Calculated properties

Calculations on PdNbGe (Pnma) with r2SCAN meta-GGA yield a lightness (L*) of 78, an a* of -3, a yellowness (b*) of 5 and a CIELAB chroma of 6.

Calculations on MgLa₃P₂N₆ (P3̄m1) with r2SCAN meta-GGA yield a lightness (L*) of 54, an a* of -2, a yellowness (b*) of -3 and a CIELAB chroma of 4.

Calculations on InZnMg₆ (P6̄m2) with r2SCAN meta-GGA yield a lightness (L*) of 94, an a* of 0.00, a yellowness (b*) of -1 and a CIELAB chroma of 1.

With r2SCAN meta-GGA, we obtain for Co₂Si₃ (P3̄m1) a lightness (L*) of 73, an a* of -1, a yellowness (b*) of 2 and a CIELAB chroma of 2.

With r2SCAN meta-GGA, we obtain for Al₂Ga₄Y₃ (C2/m) a lightness (L*) of 73, an a* of -1, a yellowness (b*) of 1 and a CIELAB chroma of 2.

Calculations on Al₂Pd₃NiZr₂ (P3m1) with r2SCAN meta-GGA yield a lightness (L*) of 73, an a* of -3, a yellowness (b*) of -5 and a CIELAB chroma of 6.

With r2SCAN+rVV10, we obtain for Y₆As₅Te (C2/m) a lightness (L*) of 67, an a* of -2, a yellowness (b*) of 0.00 and a CIELAB chroma of 2.

Calculations on AgTiZr₂ (P4/mmm) with r2SCAN meta-GGA yield a lightness (L*) of 84, an a* of 1, a yellowness (b*) of 8 and a CIELAB chroma of 9.

With r2SCAN meta-GGA, we obtain for Ag₂RhCa₃ (Cmmm) a lightness (L*) of 85, an a* of 0.00, a yellowness (b*) of 7 and a CIELAB chroma of 7.

Calculations on W₅Nb₅Ta₂ (C2/m) with r2SCAN meta-GGA yield a lightness (L*) of 79, an a* of 1, a yellowness (b*) of 2 and a CIELAB chroma of 2.

Calculations on Sc6Ir5Ga (Immm) with r2SCAN meta-GGA yield a lightness (L*) of 75, an a* of 6, a yellowness (b*) of 20 and a CIELAB chroma of 21.

Calculations on Ni₉CoGe₂ (P4/mmm) with r2SCAN meta-GGA yield a lightness (L*) of 86, an a* of 0.00, a yellowness (b*) of 4 and a CIELAB chroma of 4.

Calculations on Ga₄Pt₃RhBa₂ (P4̄m2) with r2SCAN meta-GGA yield a lightness (L*) of 80, an a* of 2, a yellowness (b*) of 7 and a CIELAB chroma of 8.

With r2SCAN meta-GGA, we obtain for Ti₃Mg (P6̄m2) a lightness (L*) of 79, an a* of 5, a yellowness (b*) of 2 and a CIELAB chroma of 5.

With r2SCAN meta-GGA, we obtain for GaCu₅P (P4/mmm) a lightness (L*) of 73, an a* of 2, a yellowness (b*) of 4 and a CIELAB chroma of 5.

Calculations on Ca2Mg3In (R-3m) with r2SCAN meta-GGA yield a lightness (L*) of 87, an a* of 1, a yellowness (b*) of 12 and a CIELAB chroma of 12.